{"formula": "aqueous species In(C5H7NO4)(H2O)3⁺", "case": "distorted octahedral, singlet, ligand bound by 1 amine N and 2 carboxyl O; ligand, in any protonation state: L-glutamate", "xc": "ωB97M-V/SMD//B3LYP-D4 with no outer waters", "lowest Wiberg bond index (WBI) among the In–carboxyl O bonds": 0.37, "WBI_max for In–O(carboxyl)": 0.41, "Wiberg index of the indium–amine nitrogen bond": 0.36, "smallest WBI between In and a coordinated water molecule": 0.29, "In–H₂O Wiberg bond order (highest value)": 0.31}